DFT results

## RhPt2Ga8 [C2/m]
r2SCAN meta-GGA results
Rh 4d partial density of states at the Fermi level per eV per Rh atom: 0.56
Pt 5d partial density of states at the Fermi level per eV per Pt atom: 0.19
Ga 4s partial density of states at the Fermi level per eV per Ga atom: 0.060
Ga 4p partial density of states at the Fermi level per eV per Ga atom: 0.22

## CoRhCuGe [F-43m]
r2SCAN meta-GGA results
Co 3d partial density of states at the Fermi level per eV per Co atom: 0.46
Rh 4d partial density of states at the Fermi level per eV per Rh atom: 0.32
Cu 3d partial density of states at the Fermi level per eV per Cu atom: 0.15
Ge 4s partial density of states at the Fermi level per eV per Ge atom: 0.022
Ge 4p partial density of states at the Fermi level per eV per Ge atom: 0.19

## FeOTe [Cmmm]
r2SCAN meta-GGA results
Fe 3d partial density of states at the Fermi level per eV per Fe atom: 1.13
O 2p partial density of states at the Fermi level per eV per O atom: 0.077
Te 5s partial density of states at the Fermi level per eV per Te atom: 0.024
Te 5p partial density of states at the Fermi level per eV per Te atom: 0.26

## Ba3Pd4Au4 [I-43m]
r2SCAN meta-GGA results
Ba 5d partial density of states at the Fermi level per eV per Ba atom: 0.12
Pd 4d partial density of states at the Fermi level per eV per Pd atom: 0.073
Au 5d partial density of states at the Fermi level per eV per Au atom: 0.028

## La2Au3Al4Sn [P-4m2]
r2SCAN meta-GGA results
La 5d partial density of states at the Fermi level per eV per La atom: 0.62
La 4f partial density of states at the Fermi level per eV per La atom: 0.079
Au 5d partial density of states at the Fermi level per eV per Au atom: 0.071
Al 3p partial density of states at the Fermi level per eV per Al atom: 0.27
Sn 5s partial density of states at the Fermi level per eV per Sn atom: 0.030
Sn 5p partial density of states at the Fermi level per eV per Sn atom: 0.18

## ScCo8 [I4/mmm]
r2SCAN meta-GGA results
Sc 3d partial density of states at the Fermi level per eV per Sc atom: 0.24
Co 3d partial density of states at the Fermi level per eV per Co atom: 0.44

## ScMgTl2 [P4/mmm]
r2SCAN meta-GGA results
Sc 3d partial density of states at the Fermi level per eV per Sc atom: 0.72
Tl 6s partial density of states at the Fermi level per eV per Tl atom: 0.040
Tl 6p partial density of states at the Fermi level per eV per Tl atom: 0.22

## Ca6Pd3Au [P21/m]
r2SCAN meta-GGA results
Ca 3d partial density of states at the Fermi level per eV per Ca atom: 0.42
Pd 4d partial density of states at the Fermi level per eV per Pd atom: 0.086
Au 5d partial density of states at the Fermi level per eV per Au atom: 0.041

## ErCo2B2 [I4/mmm]
r2SCAN meta-GGA results
Er 5d partial density of states at the Fermi level per eV per Er atom: 0.30
Co 3d partial density of states at the Fermi level per eV per Co atom: 0.37
B 2p partial density of states at the Fermi level per eV per B atom: 0.17

## Y3Pd2Sn3 [Cmcm]
r2SCAN meta-GGA results
Y 4d partial density of states at the Fermi level per eV per Y atom: 0.46
Pd 4d partial density of states at the Fermi level per eV per Pd atom: 0.14
Sn 5s partial density of states at the Fermi level per eV per Sn atom: 0.015
Sn 5p partial density of states at the Fermi level per eV per Sn atom: 0.20

## ordered Sr2.5Ca0.5As2 [Immm]
r²SCAN+rVV10 results
Sr 4d partial density of states at the Fermi level per eV per Sr atom: 0.004
Ca 3d partial density of states at the Fermi level per eV per Ca atom: 0.002
As 4s partial density of states at the Fermi level per eV per As atom: 0.001
As 4p partial density of states at the Fermi level per eV per As atom: 0.036

## Ba8CaAu4 [C2/m]
r2SCAN meta-GGA results
Ba 5d partial density of states at the Fermi level per eV per Ba atom: 0.86
Ca 3d partial density of states at the Fermi level per eV per Ca atom: 0.48
Au 5d partial density of states at the Fermi level per eV per Au atom: 0.026

## Ta4Ru5In [P4/mmm]
r2SCAN meta-GGA results
Ta 5d partial density of states at the Fermi level per eV per Ta atom: 0.88
Ru 4d partial density of states at the Fermi level per eV per Ru atom: 0.69
In 5s partial density of states at the Fermi level per eV per In atom: 0.043
In 5p partial density of states at the Fermi level per eV per In atom: 0.069

## Nb2Pd9Al [P4/mmm]
r2SCAN meta-GGA results
Nb 4d partial density of states at the Fermi level per eV per Nb atom: 2.19
Pd 4d partial density of states at the Fermi level per eV per Pd atom: 0.27
Al 3p partial density of states at the Fermi level per eV per Al atom: 0.67

## La4IrTeS2 [P2/m]
r²SCAN+rVV10 results
La 5d partial density of states at the Fermi level per eV per La atom: 0.90
La 4f partial density of states at the Fermi level per eV per La atom: 0.094
Ir 5d partial density of states at the Fermi level per eV per Ir atom: 0.24
Te 5s partial density of states at the Fermi level per eV per Te atom: 0.003
Te 5p partial density of states at the Fermi level per eV per Te atom: 0.079
S 3p partial density of states at the Fermi level per eV per S atom: 0.061

## SrIr2In8 [Pbam]
r2SCAN meta-GGA results
Sr 4d partial density of states at the Fermi level per eV per Sr atom: 0.14
Ir 5d partial density of states at the Fermi level per eV per Ir atom: 0.21
In 5s partial density of states at the Fermi level per eV per In atom: 0.034
In 5p partial density of states at the Fermi level per eV per In atom: 0.14

## Sr2Ag3Au2 [C2/m]
r2SCAN meta-GGA results
Sr 4d partial density of states at the Fermi level per eV per Sr atom: 0.42
Ag 4d partial density of states at the Fermi level per eV per Ag atom: 0.031
Au 5d partial density of states at the Fermi level per eV per Au atom: 0.042

## Cs5BaBr6 [C2/m]
r²SCAN+rVV10 results
Ba 5d partial density of states at the Fermi level per eV per Ba atom: 1.23
Br 4p partial density of states at the Fermi level per eV per Br atom: 0.014

## Mg3RuRh2Ga3 [P-62m]
r2SCAN meta-GGA results
Ru 4d partial density of states at the Fermi level per eV per Ru atom: 0.61
Rh 4d partial density of states at the Fermi level per eV per Rh atom: 0.38
Ga 4s partial density of states at the Fermi level per eV per Ga atom: 0.070
Ga 4p partial density of states at the Fermi level per eV per Ga atom: 0.40

## NiPt2Au [R-3m]
r2SCAN meta-GGA results
Ni 3d partial density of states at the Fermi level per eV per Ni atom: 0.48
Pt 5d partial density of states at the Fermi level per eV per Pt atom: 0.57
Au 5d partial density of states at the Fermi level per eV per Au atom: 0.10

## Sr2Rh4InSn3 [P-4m2]
r2SCAN meta-GGA results
Sr 4d partial density of states at the Fermi level per eV per Sr atom: 0.37
Rh 4d partial density of states at the Fermi level per eV per Rh atom: 0.47
In 5s partial density of states at the Fermi level per eV per In atom: 0.068
In 5p partial density of states at the Fermi level per eV per In atom: 0.47
Sn 5s partial density of states at the Fermi level per eV per Sn atom: 0.050
Sn 5p partial density of states at the Fermi level per eV per Sn atom: 0.42

## SrRuIn4 [Cmcm]
r2SCAN meta-GGA results
Sr 4d partial density of states at the Fermi level per eV per Sr atom: 0.61
Ru 4d partial density of states at the Fermi level per eV per Ru atom: 1.28
In 5s partial density of states at the Fermi level per eV per In atom: 0.053
In 5p partial density of states at the Fermi level per eV per In atom: 0.46

## ordered Ta1.5Nb1.5Ir [Pmm2]
r2SCAN meta-GGA results
Ta 5d partial density of states at the Fermi level per eV per Ta atom: 0.35
Nb 4d partial density of states at the Fermi level per eV per Nb atom: 0.46
Ir 5d partial density of states at the Fermi level per eV per Ir atom: 0.26

## Ca2NbNi3As4 [P-4m2]
r2SCAN meta-GGA results
Ca 3d partial density of states at the Fermi level per eV per Ca atom: 0.23
Nb 4d partial density of states at the Fermi level per eV per Nb atom: 1.77
Ni 3d partial density of states at the Fermi level per eV per Ni atom: 0.47
As 4s partial density of states at the Fermi level per eV per As atom: 0.033
As 4p partial density of states at the Fermi level per eV per As atom: 0.22

## La2Rh6SnB [R-3m]
r2SCAN meta-GGA results
La 5d partial density of states at the Fermi level per eV per La atom: 0.20
La 4f partial density of states at the Fermi level per eV per La atom: 0.047
Rh 4d partial density of states at the Fermi level per eV per Rh atom: 0.80
Sn 5s partial density of states at the Fermi level per eV per Sn atom: 0.018
Sn 5p partial density of states at the Fermi level per eV per Sn atom: 0.25
B 2p partial density of states at the Fermi level per eV per B atom: 0.24

## Ti6CrIr5 [Cmmm]
r2SCAN meta-GGA results
Ti 3d partial density of states at the Fermi level per eV per Ti atom: 0.74
Cr 3d partial density of states at the Fermi level per eV per Cr atom: 0.27
Ir 5d partial density of states at the Fermi level per eV per Ir atom: 0.35

## CeRhSi3 [I4mm]
r2SCAN meta-GGA results
Ce 5d partial density of states at the Fermi level per eV per Ce atom: 0.25
Ce 4f partial density of states at the Fermi level per eV per Ce atom: 0.87
Rh 4d partial density of states at the Fermi level per eV per Rh atom: 0.22
Si 3p partial density of states at the Fermi level per eV per Si atom: 0.16

## Ba3Ag3Ga8 [Immm]
r2SCAN meta-GGA results
Ba 5d partial density of states at the Fermi level per eV per Ba atom: 0.54
Ag 4d partial density of states at the Fermi level per eV per Ag atom: 0.050
Ga 4s partial density of states at the Fermi level per eV per Ga atom: 0.042
Ga 4p partial density of states at the Fermi level per eV per Ga atom: 0.34

## Sc3RuIr2 [P-3m1]
r2SCAN meta-GGA results
Sc 3d partial density of states at the Fermi level per eV per Sc atom: 0.32
Ru 4d partial density of states at the Fermi level per eV per Ru atom: 0.31
Ir 5d partial density of states at the Fermi level per eV per Ir atom: 0.17

## Al3B28 [P1]
r2SCAN meta-GGA results
Al 3p partial density of states at the Fermi level per eV per Al atom: 0.052
B 2p partial density of states at the Fermi level per eV per B atom: 0.018

## Zr6C2N [P42/mnm]
r2SCAN meta-GGA results
Zr 4d partial density of states at the Fermi level per eV per Zr atom: 0.81
C 2p partial density of states at the Fermi level per eV per C atom: 0.13
N 2p partial density of states at the Fermi level per eV per N atom: 0.076

## Ti6NiTe2 [P-62m]
r2SCAN meta-GGA results
Ti 3d partial density of states at the Fermi level per eV per Ti atom: 0.91
Ni 3d partial density of states at the Fermi level per eV per Ni atom: 0.34
Te 5s partial density of states at the Fermi level per eV per Te atom: 0.005
Te 5p partial density of states at the Fermi level per eV per Te atom: 0.022